Simulation summary

Within LDA on r²SCAN+rVV10 geometries, an unsupported ultrathin film of rutile-phase TiO₂ (P42/mnm) consisting of 6 cation planes parallel to (100) ((2×2) cell, 5 HF(ads)/54 Å² on each side) (remark: not checked against measurements; these methods wrongly put other TiO2 phases below rutile) is found to have an energy with respect to bulk rutile (P42/mnm) and gas-phase HF at 0 K of -340.5 meV per cation.